Computed values

compound & system & functional & remark & ¹¹⁵In nuclear quadrupole coupling constant (C_Q) [MHz] \\
\hline
underdense amorphous InGaZnO₄ of density 5.53 g/cm³ & In atom (bonded to 4 O; to 5 O without the defect; 3.31 Å from the defect) at an O vacancy holding one H (charge -1; as H on metal; the missing O was bonded to 2 In and 1 Zn; nearest metals Zn at 1.7 Å, In at 1.7 Å, In at 2.3 Å, Zn at 3.2 Å and In at 3.3 Å) & LAK on r²SCAN geometries & such values missed their lab check, which had only other elements; a learned potential made the glass; metals trap two of the electrons, and in HSE06 such forms are almost never as stable as charge +1; the sign means little, as η is near 1 & -232 \\